Calculated properties

Within PBEsol, AlMg4 (Immm) is found to have a compression modulus of 44 GPa. CuO (P42/mmc) was studied in PBEsol, where its compression modulus equals 167 GPa. CdSc2Zr2 (I4/mmm) was studied in MACE-MPA-0 (machine-learned potential), where its compression modulus equals 67 GPa. Within HISS, Ga5YZn (P4/mmm) is found to have a compression modulus of 68 GPa. Within HSE06, Cd2Cu2SiGe (P-6m2) is found to have a compression modulus of 79 GPa. Y4AsBi2Sb (Cmmm) was studied in PET-MAD-S 1.6 (machine-learned potential), where its compression modulus equals 59 GPa. Ba2IrZnN (P4/mmm) was studied in HSE06, where its compression modulus equals 62 GPa. Within PBEsol, AuBiOSe (Cmme) is found to have a compression modulus of 87 GPa. Within r2SCAN, HgS4TeZn4 (P1) is found to have a compression modulus of 67 GPa. MgScCu4 (F-43m) was studied in HSE06, where its compression modulus equals 97 GPa. Cu6SeTe3 (R3) was studied in PBEsol, where its compression modulus equals 77 GPa. CaCu4Tl (F-43m) was studied in HSE06, where its compression modulus equals 76 GPa.